Calculations on chondrodite (Mg5Si2O8F2) with r2SCAN yield an rms displacement of O along the a axis at 298 K of 0.073 Å, a root-mean-square displacement of oxygen atoms along b at 298 K of 0.067 Å, an rms displacement of O along c at 298 K of 0.075 Å, an rms displacement of F along the a axis at 298 K of 0.087 Å, a root-mean-square displacement of fluorine atoms along b at 298 K of 0.088 Å and an rms displacement of F along c at 298 K of 0.081 Å. Calculations on Y2ZnO4 in C2/m, #12 with r2SCAN yield an rms displacement of O along the a axis at 298 K of 0.074 Å, a root-mean-square displacement of oxygen atoms along b at 298 K of 0.085 Å and an rms displacement of O along c at 298 K of 0.076 Å.